At the r2SCAN level, the (111) surface of La2PdCu3 (Fmmm) shows a work function Φ of 2.9 eV. According to r2SCAN, a (021) slab of Sc₃Se (Cmcm) has a work function Φ of 3.2 eV. At the r2SCAN level, a (102̄) slab of Ge₄Nb₂Ta₃ (P2₁/c) shows a work function Φ of 4.1 eV. According to r2SCAN, a (010) slab of AgCu₂Y₂ (Cmmm) has a work function Φ of 3.7 eV. At the r2SCAN level, a (201) slab of Ca₃CuPt₂ (Pnma) shows a work function Φ of 3.1 eV. At the r2SCAN level, a (2̄21) slab of Al₄W₁₁ (P1̄) shows a work function Φ of 4.9 eV. At the r2SCAN level, a (116) slab of Co₂Ge₂Th (I4/mmm) shows a work function Φ of 3.9 eV. At the r2SCAN+rVV10 level, the (001) surface of LiZr2Te4 (P2/m) shows a work function Φ of 3.3 eV. At the r2SCAN level, a (112̄1) slab of AlSiW (P3₂12) shows a work function Φ of 4.5 eV. At the r2SCAN level, a (112) slab of GaMnNi₂ (I4/mmm) shows a work function Φ of 4.7 eV. According to r2SCAN, a (303̄1) slab of Cu₃Pt₂Sm (P6/mmm) has a work function Φ of 4.0 eV. According to r2SCAN+rVV10, a (101̄4) slab of C₂NbZr (R3̄m) has a work function Φ of 3.6 eV. At the r2SCAN level, the (131) surface of LaNi2Si (Cmcm) (no spin) shows a work function Φ of 3.5 eV. According to r2SCAN, a (101̄4) slab of Cu₆Ge (R3̄m) has a work function Φ of 4.4 eV. At the r2SCAN level, a (110) slab of Fe₃NiSi (P2₁3) shows a work function Φ of 4.6 eV. According to r2SCAN, the (131) surface of YZr2N3 (C2/m) has a work function Φ of 1.8 eV. At the r2SCAN+rVV10 level, the (112) surface of AgSn2Te3 (Immm) shows a work function Φ of 4.7 eV. According to r2SCAN, a (010) slab of InNZr₃ (Cmcm) has a work function Φ of 4.0 eV. At the r2SCAN level, a (110) slab of Be₂FeNi₃ (P4/mmm) shows a work function Φ of 4.8 eV. At the r2SCAN+rVV10 level, a (130) slab of Cu₂GaTe₃ (Imm2) shows a work function Φ of 5.2 eV. According to r2SCAN, a (221) slab of L12 CoPt₃ has a work function Φ of 5.1 eV. According to r2SCAN, a (101̄0) slab of CdMgPt (P6₃/mmc) has a work function Φ of 3.6 eV. At the r2SCAN+rVV10 level, a (111) slab of BiGePr (Cmcm) shows a work function Φ of 3.8 eV. At the r2SCAN level, a (112) slab of BaMg₆Si₂ (P4/mmm) shows a work function Φ of 3.7 eV. According to PBEsol, a (103) slab of InLa₂O₂ (I4/mmm) has a work function Φ of 2.7 eV. At the r2SCAN level, a (111) slab of Au₂BaBi₂ (P2₁/m) shows a work function Φ of 3.9 eV. At the r2SCAN level, a (011) slab of NdNiRu (Imma) shows a work function Φ of 2.7 eV. At the r2SCAN level, a (110) slab of Ge₂InPr₂ (P4/mbm) shows a work function Φ of 3.4 eV. According to r2SCAN, a (310) slab of In₃Y₂ (P4/mbm) has a work function Φ of 3.9 eV. According to r2SCAN+rVV10, a (112) slab of CaCuPt (Pnma) has a work function Φ of 3.6 eV. At the r2SCAN level, a (102) slab of BiSn₂Sr₅ (I4/mcm) shows a work function Φ of 2.9 eV. At the PBEsol level, a (116) slab of ThCr2Si2-type Co₂Si₂Sm (NM calculation) shows a work function Φ of 4.0 eV.